Computed values

compound & system & method & remark & ω_harm [cm^-1] & harmonic vibrational frequency upon H-to-D isotopic substitution [cm^-1] \\
\hline
α-cristobalite SiO2(101) with 4.9 single silanols per nm² & band of the O-H stretch of weakly hydrogen-bonded OH bonded to Si (the lower in wavenumber of 2 such; one mode per cell) at the reacting site before the step O-SiMe3* + MoO2Cl2 → O-MoO2Cl* + SiMe3Cl (earlier: SiMe3(NMe2) binds at O-H and loses NMe2 as HNMe2), 1.6 nm² cell & r2SCAN+rVV10 & such values missed their lab check in r2SCAN+rVV10 & 3696 & 2692 \\